Computed values

crystal & symmetry & system & functional & substitution energy E$_{sub}$ [eV] \\
\hline
Sn3Ge4Si5 & Pm & Pb substituting for Si (site 3 of 5), 1 in 10 & r²SCAN+rVV10 & 0.71 \\